| formula | space group | theory | result |
|---|---|---|---|
| SeF | P1 | r2SCAN+rVV10 | C11 47.8 GPa; C12 6.3 GPa; C13 7.5 GPa; C22 20.9 GPa; C23 7.9 GPa; C33 17.2 GPa |
| ZnSn(BO₃)₂ | R3̄ | DFT (r2SCAN) | C15 15.8 GPa |
| BaMoTeO₅F₂ | P2₁/c | DFT (r2SCAN) | C44 37.5 GPa; C55 18.6 GPa; C66 20.4 GPa; C15 3.4 GPa; C25 0.6 GPa; C35 -13.6 GPa |
| CaBiCrO5 | P21/c | r2SCAN+U | C46 11.0 GPa |